DFT results

| crystal | space group | case | functional | remark | result |
|---|---|---|---|---|---|
| Ti₂CN | No. 141 | bismuth diffusing by the vacancy mechanism, ordered compound, not a random alloy, X_Ti–V_Ti pair (X = migrating atom) | optB86b-vdW on r2SCAN geometries | not checked against measurements | E_b(solute–vacancy), with E_b > 0 for attraction 0.39 eV |
| niobium nitride NbN | No. 187 | antimony diffusing by the vacancy mechanism, at a Nb lattice site with a paired Nb vacancy, rich limits bounded by the pure elements or by spontaneously forming vacancies, no competing compounds included | PBEsol on r2SCAN geometries | the same calculation in r2SCAN missed its lab check; diffusion in real samples may be far faster | diffusion activation energy at the equilibrium vacancy concentration under Nb-rich conditions 6.47 eV; diffusion activation energy at the equilibrium vacancy concentration under N-rich conditions 3.80 eV |
| gallium phosphide GaP | - | As_Ga, charge -1, spin 1/2, about C3v symmetry, nucleus: Ga with 4 P at 2.35 to 2.37 Å, 3.14 Å from the atom with the most spin, mean of 3 alike | hybrid DFT (HSE06) | the isotropic part lacks core polarization | ⁶⁹Ga isotropic hyperfine coupling -24.8 MHz; anisotropic part (A∥ − a_iso)/2 of the ⁶⁹Ga hyperfine interaction -1.77 MHz |
| In_2 on NH-terminated TiN(111), NH filling every site of the next N layer | - | lowest-energy geometry found, no chemical reaction with the support | DFT (PBEsol) | the same calculation in r2SCAN+rVV10 missed its lab check; an idealized termination | E_b/n relative to isolated adatoms (positive = attractive) -0.11 eV; energy cost of splitting off one atom as an isolated adatom -0.21 eV; energy released per atom on forming the adsorbed cluster from free gas-phase atoms (positive if exothermic) 1.99 eV |